DFT results

crystal  space group  system  theory  remark  result
pyrite-type rhodium ditelluride  -  -  SCAN  -  near-Fermi-level density of states (DOS, window half-width ≈ 0.4 eV) 0.618 states/eV per atom
α-AgF2  Pbca  sheet, 4 layers  r²SCAN+D3(BJ)  -  work function 6.98 eV
Pb2Sn2SO3  -  atomically thin sheet  PET-MAD-S 1.6 (machine-learned potential)  doubtful: the cell and its end members may not have kept one structure  mixing energy relative to isostructural PbSnO2 and PbSnS2 sheets 132.2 meV per atom
CuAl6  C2/m  (100) surface, 11.2 Å film  PBEsol  -  surface energy 1.09 J/m²